Calculated properties

compound & case & method & remark & relative change in interlayer spacing from the bulk value for cation layers 1 and 2 (layer 1 at the face with the higher vacuum level) [%] & relative change in interlayer spacing from the bulk value for cation layers 2 and 3 (layer 1 at the face with the higher vacuum level) [%] & relative change in interlayer spacing from the bulk value for cation layers 3 and 4 (layer 1 at the face with the higher vacuum level) [%] & relative change in interlayer spacing from the bulk value for cation layers 4 and 5 (layer 1 at the face with the higher vacuum level) [%] \\
\hline
substrate-free Hf0.5Zr0.5O2 film 5 cation layers thick, cut parallel to the (111) plane of the non-polar Pbcn crystal & indices based on a 4.9 × 5.7 × 5.2 Å unit cell, alternating Hf/Zr layers, 2 NH substituted for O per 48 Å² on each side & r2SCAN+rVV10 & not checked against measurements; it may have no barrier to the lower form; sensitive to the arrangement of H; only metastable & -1.2 & 0.6 & 0.5 & -1.1 \\